Computed values

interstitial H near the interface of orthorhombic Hf0.5Zr0.5O2(100) on amorphous Al2O3, 1.4 Å into the amorphous Al2O3 from interface 1, bonded to 1 O at charge +1, bonded to 1 Hf + 1 Zr at charge -1; DFT-r2SCAN (remark: one site in one model; shallow levels aren't counted; its depth differs with its charge); favored charge state at EF = EV of orthorhombic Hf0.5Zr0.5O2: 1 e; most stable charge state for EF at the conduction band minimum of orthorhombic Hf0.5Zr0.5O2: -1 e
O interstitial defect in the vicinity of the orthorhombic Hf0.5Zr0.5O2(100)/a-SiO2 interface, 0.8 Å past interface 2 into the amorphous SiO2, for q = +2 bound to 1 O + 1 Si, for q = -2 bound to 1 Hf + 2 Si; DFT-HSE06 (remark: one site in one model; shallow levels aren't counted; includes a wider rearrangement of the stack; its rebonding leaves an atom further out short of a bond); favored charge state at EF = EV of orthorhombic Hf0.5Zr0.5O2: 2 e; most stable charge state for EF at the conduction band minimum of orthorhombic Hf0.5Zr0.5O2: -2 e